Simulation summary

When a (11-20)-oriented surface of PdBaO<sub>3</sub> (P6<sub>3</sub>mc, No. 186) (11.3 Å film) is calculated with DFT-LDA, the electron affinity χ is 3.80 eV.

When a (11-20)-oriented surface of NbAlC<sub>2</sub> (R-3m, No. 166) (6.2 Å film) is calculated with mBEEF, the electron affinity χ is 4.32 eV.

When a (100)-oriented surface of SnCrO<sub>4</sub> (I-4m2, No. 119) (7.6 Å film) is calculated with r2SCAN meta-GGA, the electron affinity χ is 5.26 eV.

When a (110)-oriented surface of ZnCsBr<sub>3</sub> (C2/m, No. 12) (7.7 Å film) is calculated with r2SCAN meta-GGA, the electron affinity χ is 1.97 eV.

When the (110) surface of chalcopyrite ZnSnN2 (I-42d) (10.0 Å film) is calculated with DFT (PBEsol), the electron affinity χ is 5.00 eV.

When a (100)-oriented surface of SrCl<sub>4</sub> (P-1, No. 2) (20.3 Å film) is calculated with r2SCAN meta-GGA, the electron affinity χ is 4.78 eV.

We ran mTASK on a (100)-oriented surface of Al<sub>2</sub>GaBN<sub>4</sub> (I-4, No. 82) (10.6 Å film) (remark: doubtful: a missing or small moment may come from starting with too little spin, or none) and found that its electron affinity χ is 5.48 eV.

We ran r2SCAN meta-GGA on a (010)-oriented surface of ordered K<sub>0.5</sub>Na<sub>0.5</sub>C (Pnma, No. 62) (10.9 Å film) and found that its electron affinity χ is 0.73 eV.

We ran DFT (PBEsol) on the (001) surface of Y2NiF8 (C2/m) (8.6 Å film) and found that its electron affinity χ is 3.93 eV.

We ran DFT-LDA on a two-dimensional crystal of SnCu<sub>2</sub>Br<sub>6</sub> and found that its electron affinity χ is 5.88 eV.

When a (010)-oriented surface of Ga<sub>2</sub>CuAsSe<sub>2</sub> (Cmc2<sub>1</sub>, No. 36) (3.4 Å film) is calculated with SOGGA, the electron affinity χ is 3.64 eV.

We ran r2SCAN meta-GGA on the (100) surface of Ba4SnF10 (I4/m) (9.6 Å film) and found that its electron affinity χ is 0.66 eV.

Experiment gives SiO2 (amorphous) an electron affinity of 0.9 eV (298 K). When a (10-10)-oriented surface of SiO<sub>2</sub> (R32, No. 155) (4.6 Å film) is calculated with r2SCAN meta-GGA, the electron affinity χ is 2.96 eV.

When a two-dimensional crystal of gray As (2 layers) is calculated with r2SCAN+D3(BJ), the electron affinity χ is 4.05 eV.

When a thin (010)-oriented layer of SiS<sub>2</sub> (about 12 Å thick, with Se for the outermost S) is calculated with HSE06 hybrid DFT, the electron affinity χ is 3.68 eV.

We ran DFT (PBEsol) on the (010) surface of Cd5Se3Te2 (R3m) (4.4 Å film) and found that its electron affinity χ is 3.66 eV.

We ran GAM on the (11-20) surface of Cd2Zn2S3Te (R3m) (10.1 Å film) and found that its electron affinity χ is 3.83 eV.

We ran MS0 on a (110)-oriented surface of CdSr<sub>2</sub>Sb<sub>2</sub> (Cmc2<sub>1</sub>, No. 36) (9.1 Å film) and found that its electron affinity χ is 2.17 eV.

We ran HSE06 hybrid DFT on a (110)-oriented surface of SnBeSb<sub>2</sub> (I-42d, No. 122) (10.7 Å film) and found that its electron affinity χ is 4.44 eV.

When a two-dimensional crystal of InGeS<sub>3</sub> is calculated with TM, the electron affinity χ is 4.24 eV.

When a (100)-oriented surface of NaFrH<sub>2</sub> (P4/nmm, No. 129) (4.5 Å film) is calculated with DFT (PBEsol), the electron affinity χ is 0.89 eV.

We ran HSE06 hybrid DFT on a (010)-oriented surface of NiSrF<sub>4</sub> (Cmc2<sub>1</sub>, No. 36) (21.5 Å film) (remark: not the ground state) and found that its electron affinity χ is 2.13 eV.

We ran SG4 on a thin (100)-oriented layer of Zn<sub>2</sub>SrAs<sub>2</sub> (about 8 Å thick (on the ordered crystal's own axes)) and found that its electron affinity χ is 3.46 eV.

We ran DFT-LDA on a (100)-oriented surface of Ge<sub>2</sub>Si (Cmc2<sub>1</sub>, No. 36) (11.8 Å film, hydrogen-capped) and found that its electron affinity χ is 3.44 eV.